Calculated properties

missing O atom near the interface of amorphous ZrO2 with amorphous SiO2, 1.4 Å into the amorphous SiO2 from interface 2, at a site bonded to 2 Si + 1 Zr by HSE06 (remark: one site in one model; this method missed its lab check) -> one third of the trace of the 91Zr hyperfine tensor A, atom with the most spin, charge state -1 49.2 MHz